Computed values

- 4H-silicon carbide, H$_\text{i}$-N$_\text{i}$ associate, 4H polytype, charge +1, spin 1/2, about Cs symmetry, nucleus: C with 1 H at 1.09 Å, 1 N at 1.35 Å and 2 Si at 1.87 Å, 1.35 Å from the atom with the most spin: PBEsol on HSE06 geometries isotropic HFCC for ¹³C -4.59 MHz, dipolar ¹³C hyperfine coupling constant T (A∥ = a$_{iso}$ + 2T) 18.4 MHz, Voronoi spin population of the atom 0.146 electrons